Computed values

Calculations on vanadium replacing silicon adjacent to chlorine replacing carbon in 4H-SiC (4H host, +1 charge state, spin-3/2 center at quasi-cubic C and Si sites, symmetry close to Cs) with PBEsol on HSE06 geometries yield a total net spin on carbon atoms of 0.43 electrons, a total net spin on chlorine atoms of 0.08 electrons, a total net spin on silicon atoms of 0.89 electrons and a total net spin on vanadium atoms of 1.60 electrons.